DFT results

With B3LYP-D4/C-PCM with no outer waters, we obtain for the [Zn(C10H12N2O8)(OH)]³⁻ anion in water (distorted octahedral, singlet, ligand bound by 2 amine N and 3 carboxyl O; ligand, in any protonation state: ethylenediaminetetraacetate) a shortest Zn–ligand bond distance among the carboxyl O donors of 2.131 Å, a longest bond distance between Zn and a carboxyl O of the ligand of 2.185 Å, a shortest interatomic distance from Zn to the ligand's amine N of 2.251 Å, a longest bond length from Zn to the ligand's amine N of 2.313 Å and a Zn–O(hydroxide) bond distance of 1.980 Å.

Calculations on the band of the Si-O stretch of OH bonded to Si (mixed with the bend of OH bonded to Si; motion of the slab's own bonds; one mode per cell) at the reacting site before the step Hf-O-H* + Hf(NMe2)4 → Hf-O-Hf(NMe2)3* + HNMe2 (earlier: HfCl4 binds at O-H and loses Cl as HCl, then H2O replaces the grafted group's Cl with OH, releasing HCl (three times)) on hydroxylated α-cristobalite SiO2(101) (single silanols, 4.9 OH/nm²) (lateral cell size 1.6 nm²) with PBEsol yield a d_avg of the bonds involved in the stretching mode of 1.621 Å.

With RPBE, we obtain for W substituting for Si at the tetragonal MoSi2(110)/Ti-terminated TiN(111) coincidence interface (areal solute density 1/0.71 nm⁻², commensurate 4:9 surface cells, θ = 0.1°, ε(TiN) = 0.9%, 0.6%) (remark: the same calculation in r2SCAN missed its lab check; an idealized interface, with no sites tried inside the TiN; the conductor would break within itself first) a ΔW_sep per solute atom (Rice-Wang), solute on the MoSi2 fracture surface, negative for embrittlement of -0.67 eV.

Calculations on a vertically stacked bilayer of PtSSe over SnS2 (PtSSe ordered Se-Pt-S from below) in AbC BcA stacking (sites labeled bottom to top, uppercase for anions and lowercase for cations, strained to the same lattice parameter) with optB86b-vdW (remark: not checked against measurements) yield a ΔV (top vacuum − bottom vacuum) of -658.2 mV, an ω_shear (rigid layers) of 18.7 cm-1 and an interlayer breathing mode of rigid layers of 31.1 cm-1.

Calculations on arsenic substituting for oxygen in m-ZrO2 (O site in a shell of 3 Zr, mean radius 2.09 Å, charge states +7 and +6 with net moments of 0 μB and 1 μB respectively) with HSE06 (remark: it has rearranged away from the named sites; one charge is never the lowest (negative U); an unsure charge correction; such values missed their lab check) yield a lattice relaxation energy in charge state +7, starting from the relaxed structure of charge state +6 of 2.27 eV and a lattice relaxation energy in charge state +6, starting from the relaxed structure of charge state +7 of 1.99 eV.

Calculations on Mg,Nb-codoped polar orthorhombic Hf0.5Zr0.5O2 (Pca2₁) with 6.25% Mg and 12.5% Nb on the cation sites (σ = 0, Hf13Zr13Nb4Mg2O64 SQS (one configuration), monodomain, direction 1 = longest axis, direction 3 = +P defined from the fluorite structure) with LDA (remark: not checked against measurements) yield a piezoelectric charge constant d33 of -2.8 pm/V, a piezoelectric charge constant d31 of -2.3 pm/V, a piezoelectric charge constant d32 of -2.4 pm/V, a piezoelectric charge constant d15 of -2.0 pm/V, a piezoelectric charge constant d24 of 9.1 pm/V and a substrate-clamped piezoelectric response d33,f along c of -4.30 pm/V.

With RPBE at r²SCAN's lattice, we obtain for the tantalum-hydrogen pair (Ta_Hf–H_i) in polar orthorhombic HfO2 (No. 29) (charge -2, C1 symmetry, local vibrational mode: the 3rd highest of 3) a harmonic vibrational frequency of 851 cm-1.

Calculations on Ta on Al's site in MgAl2O4 spinel (Fd-3m) with DD-RSH-CAM yield a photoluminescence linewidth at 300 K for recombination of a valence-band hole with the defect in charge state +1 of 0.83 eV.

Calculations on an Al atom (bonded to 3 Cl, and to O of the surface) of intact adsorbed AlCl3 on bare anatase TiO2(101) (coverage 0.86 per nm²) with PBEsol ΔSCF on r²SCAN+rVV10 geometries (remark: not checked against measurements) yield a ΔBE(Al 2p3/2) vs. gas-phase AlCl3 (reference Al bonded to 3 Cl) of -2.50 eV.

Calculations on an O atom (neighbours Ga at 1.84 Å (which has 4 O), Ga at 1.90 Å (5 O), Ga at 2.00 Å (5 O)) in a-InGaO (In:Ga = 1:5) (melt-quench model no. 2, without defects, 1 eV smearing, energy calibration from the experimental ZnO peak position) with r²SCAN with half a core hole (remark: not checked against measurements; a learned potential made the glass) yield an O K-edge σ_abs at peak 1 of 3 of 1.28 Mb, an O K-edge XANES peak height (absolute cross section, 2nd of 3 peaks) of 0.98 Mb and an O K-edge XANES peak cross-section (peak 3 of 3) of 0.96 Mb.

Calculations on the phosphorus vacancy in zinc-blende GaP (No. 216) (M_tot = 0 μ_B at q = +3, M_tot = 1 μ_B at q = +2) with DD-r²SCAN + one-dimensional multiphonon theory with HSE06 coupling (remark: one charge is never the lowest (negative U); such values missed their lab check badly, and real capture can be far faster) yield a hole capture cross section by direct multiphonon emission at 300 K for the defect in charge state +2 of 1.3e-20 cm².

With r²SCAN+rVV10, we obtain for o-Hf0.5Zr0.5O2 (Pca2_1) anion-doped with S on 1.56% of the anion sublattice (zero stress, one Hf16Zr16O63S SQS supercell, best unconstrained minimum-energy path found for switching 32 f.u.) (remark: not checked against measurements) a switching barrier Eb of 44.9 meV per formula unit.

Calculations on an N vacancy near the interface of SiO2 on the polar faces of GaN (0.7 Å into the GaN from interface 2, the N face, (000-1), of GaN against SiO2, at a site bonded to 3 Ga + 1 Si) with HSE06 (remark: one site in one model; the defect moves or rebonds away from this site) yield a total spin moment in charge state +2 of 1 μB, a smallest Si-Ga spacing across the vacancy for defect charge +2 of 3.02 Å and a maximum on-site spin moment from Hirshfeld partitioning, on Ga, charge state +2 of 0.30 μB.

With r²SCAN with HSE06 band edges, we obtain for potassium substituting for germanium in zinc-blende GeSi (No. 216) (remark: not converged with the cell's size; such peaks were too low in GaN) a PL peak position for radiative hole capture by the -1 charge state of 0.64 eV.

With RPBE//rev-vdW-DF2, we obtain for the reaction AlCl3* → AlCl2* + Cl* on Al/Sc-terminated Al3Sc(111) precovered with 2.5 (MeCp) per nm² (2.03 nm² cell) (remark: the surface itself rearranges; the layer rearranges into a higher form than its reference, and a lower one may exist; an adsorbed state may be short-lived; it may split as it lands; the saddle has no imaginary mode on a rigid slab; may include a further rebuilding of the surface; the reactant is unbound in this method, so this means little) a forward barrier Ea,fwd, referenced to the adsorbed reactant of 0.11 eV.

With r2SCAN, we obtain for a-In-Nb-O (In:Nb = 5:1) containing an H_i defect (charge -1, hydroxyl O bonded to In at 2.18 and 2.32 Å and Nb at 2.32 Å, next O at 1.58 Å from H) (remark: a learned potential made the glass; this method's wavenumbers just missed their lab check) a harmonic O–H stretch wavenumber of 2951 cm-1, an O–H distance of 1.001 Å and a net charge on H by Bader partitioning of 0.60 e.